{"formula": "Dy1 Nb1 O4", "sg": "P2/c", "xc": "HSE03", "net magnetic moment μ [μB per atom]": 0.83}
{"formula": "(11-20) ordered GeS0.2Se0.4Te0.4 surface", "sg": "R3m", "case": "6.0 Å film", "xc": "GGA-PBEsol", "average nearest-neighbour interatomic distance [Å]": 2.516, "slab thickness between the outermost nuclei [Å]": 4.085, "minimum interatomic distance [Å]": 2.217}